Simulation summary

Q: What does r²SCAN+rVV10 give for the (11-20) surface plane of rhombohedral Ag6Cu intermetallic (#148) (film 11.2 angstroms in thickness)?
A: The surface formation energy is 1.42 J m⁻².

Q: What does PET-MAD-S 1.6 (machine-learned potential) give for monoclinic Sn7SiC4Ge4 (#8)?
A: The G_VRH is 44.76 GPa, the Young's modulus E in the Hill approximation is 113.9 GPa, the maximum phonon frequency at Γ (simulation cell) is 671.9 cm^-1, the enthalpy of mixing ΔH_mix from the Pmc21 end members Si2CGe and Sn2CGe is 4.641 meV/atom, the Voigt-Reuss-Hill Poisson ratio ν_VRH is 0.272 and the Vickers hardness (empirical model) is 6.759 GPa.

Q: What does HSE give for the neutral arsenic vacancy (VAs) (site 2 of 4) in rhombohedral Ga4AlAs4Sb (#160) (30-site supercell)?
A: The calculated energy separation between the highest filled and lowest empty states is 0.000 eV.

Q: What does GGA-PBEsol give for silicon substituting for oxygen (SiO) in tetragonal nickel aluminum oxide (NiAl2O4) (#141) (1/16 substitution)?
A: The electronic density of states near the Fermi level (within about 0.4 eV) is 0.260 states/eV per atom, the spin polarization near E_F is -97.86 %, the cell spin magnetic moment is 4 μ_B and the highest spin moment of any atom is 1.326 μ_B.

Q: What does HSE give for tin substituting for antimony (SnSb) in monoclinic InAlPSb (#9) (1/8 substitution) (remark: doubtful: a hybrid seldom loses a moment, so this one has probably kept a false state from its start)?
A: The calculated width of the largest electronic gap close to E_F is 1.315 eV, the calculated energy separation between the highest filled and lowest empty states is 0.000 eV, the cell spin magnetic moment is 0.000 μ_B and the highest spin moment of any atom is 0.045 μ_B.

Task: estimate the r²SCAN-L result for rhombohedral scandium hafnium nitride (Sc5Hf3N8) (#166).
Answer: electronic density of states near the Fermi level (within about 0.4 eV) 0.206 states/eV per atom

Task: estimate the SOGGA result for the (100) surface plane of orthorhombic zirconium boride (Zr3B4) (#71) (film 8.0 angstroms in thickness).
Answer: WF 3.42 eV

Task: estimate the HSE result for orthorhombic barium hafnium selenide (BaHfSe3) (#63).
Answer: calculated width of the largest electronic gap close to E_F 0.988 eV and calculated energy separation between the highest filled and lowest empty states 0.988 eV

Q: What does r²SCAN give for the (11-20) surface plane of hexagonal SrPtGa intermetallic (#187) (film 4.3 angstroms in thickness) (remark: doubtful)?
A: The electronic density of states near the Fermi level (within about 0.2 eV) is 0.470 states/eV per atom.

Task: estimate the MS2 result for a 2D slab of monoclinic SnGeSSe (#11) (2-layer stack).
Answer: electron affinity χ 3.91 eV

Q: What does HSE give for neutral interstitial cadmium (Cd_i) in tetragonal cesium cadmium phosphide (CsCd4P3) (#123) (vs. pure elements, 32 atoms/cell) (remark: doubtful: it includes the strain energy of another functional's geometry)?
A: The E_form is 2.61 eV.

Task: estimate the GGA-PBEsol result for Ru substituting for Co (next to 6 Co, 3 Fe and 3 Ni) in FeCoNi3 (P3m1) (12.5% Ru).
Answer: unit-cell parameter a 2.463 angstrom, unit-cell parameter c 20.08 angstrom, ⟨d_NN⟩ (dopant site, 12-fold coordination) 2.469 angstrom and volumetric strain based on volume per atom 0.213 %